Computed values

r2SCAN run on Zn4B6O12Te (I-43m) finished: ρ = 4.61 g cm⁻³, decomposition energy ΔEd (compound minus competing phases) = -3 meV per atom, cohesive energy (E_coh) = 5.65 eV atom⁻¹